Calculated properties

formula & case & functional & result \\
\hline
unmodified ($\bar{1}$11) face of monoclinic-phase ZrO$_2$ & etch step *Zr + *OH + HCl(g) → *Zr-Cl + H2O(g) (HCl turning OH into H2O; once the site has reacted with 1 HCl), 1.33 nm^2 surface supercell & r2SCAN+rVV10 & Zr-Cl separation at the saddle point (bond formed in the reaction) 2.92 angstrom; O-H separation at the saddle point (bond formed in the reaction) 1.91 angstrom; Cl-H separation at the saddle point (bond broken in the reaction) 1.31 angstrom; r‡(O-Zr), shorter of two cleaved bonds 2.20 angstrom; O-Zr distance at the transition state, a bond that the reaction breaks, longer of two 2.23 angstrom; lower limit of the imaginary vibrational frequency at the transition state 40 cm-1 \\
bare TiN(100) & reaction ZrCl4 → ZrCl3* + Cl* (dissociative adsorption), 1.16 nm² cell & r2SCAN+rVV10 & TS bond length of the Zr–Cl bond that is cleaved 3.97 angstrom; lower limit of the transition-state imaginary frequency 72 cm-1 \\